* hexagonal SiC in P6₃mc, no. 186, interstitial He at the C core of the vacancy-type Frank partial dislocation, 4H polytype, b = 1/4[0001], ξ along ⟨11-20⟩, faulted (0001) plane, lowest-energy core among those searched, 12.3 Å line length per defect: r²SCAN (remark: this method missed its lab check in Si; the clean core has a lower form, which was corrected for; the core shifts or is rebuilt, so it depends on the defects' spacing) segregation energy to the dislocation with EF at VBM + 0.57 eV, sign chosen so that positive means attraction 0.82 eV, segregation energy to the dislocation with EF at VBM + 1.74 eV, sign chosen so that positive means attraction 0.64 eV
* GaAs in F-43m, Se on As's site at the As core of the 90° Shockley partial, Burgers vector 1/6⟨112⟩, line along ⟨110⟩, glide plane (111), core structure: glide set, with the double-period reconstruction, one defect per 16.0 Å of line: dielectric-dependent r2SCAN hybrid on r2SCAN geometries (remark: the same calculation in r2SCAN missed its lab check in Si; includes the potential of a charged line, which depends on the cell) dislocation binding energy with the Fermi level at the middle of the band gap, positive if attractive, defect charge +1 in the bulk and -1 at the dislocation core 0.56 eV